DFT results

Crystal; Symmetry; Theory; Result
Ge2SiSe4; P21/c, #14; r²SCAN+rVV10; "average QTAIM atomic volume of Ge 20.6 Å3; average QTAIM atomic volume of Si 8.0 Å3; average QTAIM atomic volume of Se 32.7 Å3"
Mg4IrPd3; P4/mmm, #123; r2SCAN meta-GGA; "average QTAIM atomic volume of Mg 5.3 Å3; average QTAIM atomic volume of Ir 26.7 Å3; average QTAIM atomic volume of Pd 25.1 Å3"
W5P4; I4/m; r2SCAN meta-GGA; "average QTAIM atomic volume of W 14.2 Å3; average QTAIM atomic volume of P 17.6 Å3"
BaCdScF7; Cmcm, #63; r2SCAN meta-GGA; "average QTAIM atomic volume of Ba 22.8 Å3; average QTAIM atomic volume of Cd 13.6 Å3; average QTAIM atomic volume of Sc 8.0 Å3; average QTAIM atomic volume of F 13.3 Å3"
Zr2Co5B4; Fmmm, #69; r2SCAN meta-GGA; "average QTAIM atomic volume of Zr 12.7 Å3; average QTAIM atomic volume of Co 11.1 Å3; average QTAIM atomic volume of B 8.4 Å3"
V4MoSn; P4/mmm, #123; r2SCAN meta-GGA; "average QTAIM atomic volume of V 12.7 Å3; average QTAIM atomic volume of Mo 18.6 Å3; average QTAIM atomic volume of Sn 21.9 Å3"
Cs2CuCrSe4; Fddd, #70; r²SCAN+rVV10; "average QTAIM atomic volume of Cs 37.8 Å3; average QTAIM atomic volume of Cu 14.4 Å3; average QTAIM atomic volume of Cr 11.2 Å3; average QTAIM atomic volume of Se 37.1 Å3"
Pt3P2; C2/c, #15; r2SCAN meta-GGA; "average QTAIM atomic volume of Pt 17.3 Å3; average QTAIM atomic volume of P 13.2 Å3"
Ca4Sn5Ge2; P2/m, #10; r2SCAN meta-GGA; "average QTAIM atomic volume of Ca 15.3 Å3; average QTAIM atomic volume of Sn 35.9 Å3; average QTAIM atomic volume of Ge 29.4 Å3"
Ba2In2As3; C2/m; r²SCAN+rVV10; "average QTAIM atomic volume of Ba 28.5 Å3; average QTAIM atomic volume of In 24.5 Å3; average QTAIM atomic volume of As 35.5 Å3"
RbPaSe2S; P4/mmm, #123; r²SCAN+rVV10; "average QTAIM atomic volume of Rb 29.5 Å3; average QTAIM atomic volume of Pa 19.3 Å3; average QTAIM atomic volume of Se 37.5 Å3; average QTAIM atomic volume of S 33.0 Å3"
MgZn; Pmma, #51; r2SCAN meta-GGA; "average QTAIM atomic volume of Mg 6.6 Å3; average QTAIM atomic volume of Zn 28.0 Å3"
Nb4Ir5Al; P4/mmm, #123; r2SCAN meta-GGA; "average QTAIM atomic volume of Nb 12.6 Å3; average QTAIM atomic volume of Ir 19.8 Å3; average QTAIM atomic volume of Al 4.2 Å3"
BaYAl; Cmcm; r²SCAN+rVV10; "average QTAIM atomic volume of Ba 49.8 Å3; average QTAIM atomic volume of Y 28.7 Å3; average QTAIM atomic volume of Al 34.2 Å3"
Fr2RbAsI6; Fm-3m, #225; r²SCAN+rVV10; "average QTAIM atomic volume of Fr 51.4 Å3; average QTAIM atomic volume of Rb 26.2 Å3; average QTAIM atomic volume of As 17.7 Å3; average QTAIM atomic volume of I 54.7 Å3"
Y3CoRu2; P4/mmm, #123; r2SCAN meta-GGA; "average QTAIM atomic volume of Y 14.8 Å3; average QTAIM atomic volume of Co 22.1 Å3; average QTAIM atomic volume of Ru 25.2 Å3"
GdPuMn2As2O2; P4mm, #99; r2SCAN meta-GGA; "average QTAIM atomic volume of Gd 16.0 Å3; average QTAIM atomic volume of Pu 19.1 Å3; average QTAIM atomic volume of Mn 13.4 Å3; average QTAIM atomic volume of As 27.5 Å3; average QTAIM atomic volume of O 12.5 Å3"
Ni4CuAl; P-1, #2; r2SCAN meta-GGA; "average QTAIM atomic volume of Ni 12.3 Å3; average QTAIM atomic volume of Cu 11.6 Å3; average QTAIM atomic volume of Al 5.4 Å3"
HfCoC; P-62m, #189; r2SCAN meta-GGA; "average QTAIM atomic volume of Hf 11.3 Å3; average QTAIM atomic volume of Co 10.9 Å3; average QTAIM atomic volume of C 11.1 Å3"
(C6H10N2)(ClO4)2; P-1, #2; r²SCAN+rVV10; "average QTAIM atomic volume of C 10.2 Å3; average QTAIM atomic volume of H 3.8 Å3; average QTAIM atomic volume of O 16.3 Å3; average QTAIM atomic volume of N 12.1 Å3; average QTAIM atomic volume of Cl 5.3 Å3"
La2Pd2Si3; Cmcm, #63; r2SCAN meta-GGA; "average QTAIM atomic volume of La 21.1 Å3; average QTAIM atomic volume of Pd 19.6 Å3; average QTAIM atomic volume of Si 19.9 Å3"
BaCaZr2O6; Imm2, #44; r2SCAN meta-GGA; "average QTAIM atomic volume of Ba 21.5 Å3; average QTAIM atomic volume of Ca 12.8 Å3; average QTAIM atomic volume of Zr 10.0 Å3; average QTAIM atomic volume of O 14.2 Å3"
Pd2Pt4Cu; C2/m, #12; r2SCAN meta-GGA; "average QTAIM atomic volume of Pd 14.2 Å3; average QTAIM atomic volume of Pt 15.9 Å3; average QTAIM atomic volume of Cu 10.6 Å3"
MnRh2Te4; Fd-3m; r²SCAN+rVV10; "average QTAIM atomic volume of Mn 17.5 Å3; average QTAIM atomic volume of Rh 17.6 Å3; average QTAIM atomic volume of Te 30.8 Å3"
La3AuGeS7; P63, #173; r2SCAN meta-GGA; "average QTAIM atomic volume of La 20.9 Å3; average QTAIM atomic volume of Au 20.1 Å3; average QTAIM atomic volume of Ge 12.1 Å3; average QTAIM atomic volume of S 26.6 Å3"
Na4Fe3AlO8; P1, #1; r²SCAN+U; "average QTAIM atomic volume of Na 8.8 Å3; average QTAIM atomic volume of Fe 9.9 Å3; average QTAIM atomic volume of Al 3.6 Å3; average QTAIM atomic volume of O 18.0 Å3"
C18H28N2O9; C2; r²SCAN+rVV10; "average QTAIM atomic volume of C 10.0 Å3; average QTAIM atomic volume of H 4.7 Å3; average QTAIM atomic volume of O 16.2 Å3; average QTAIM atomic volume of N 11.6 Å3"
WRh9Ga2; P4/mmm, #123; r2SCAN meta-GGA; "average QTAIM atomic volume of W 12.6 Å3; average QTAIM atomic volume of Rh 14.7 Å3; average QTAIM atomic volume of Ga 11.1 Å3"
LaCu2GeSi; I4mm, #107; r2SCAN meta-GGA; "average QTAIM atomic volume of La 21.0 Å3; average QTAIM atomic volume of Cu 14.5 Å3; average QTAIM atomic volume of Ge 19.9 Å3; average QTAIM atomic volume of Si 17.9 Å3"
PbSnSe2; P4/mmm, #123; r²SCAN+rVV10; "average QTAIM atomic volume of Pb 24.9 Å3; average QTAIM atomic volume of Sn 24.5 Å3; average QTAIM atomic volume of Se 31.2 Å3"
Pr3CBr5; P-1, #2; r²SCAN+rVV10; "average QTAIM atomic volume of Pr 21.5 Å3; average QTAIM atomic volume of C 15.6 Å3; average QTAIM atomic volume of Br 38.9 Å3"
K-phase YSiO2N; C2/c, #15; r2SCAN meta-GGA; "average QTAIM atomic volume of Y 12.9 Å3; average QTAIM atomic volume of Si 2.9 Å3; average QTAIM atomic volume of O 16.2 Å3; average QTAIM atomic volume of N 16.6 Å3"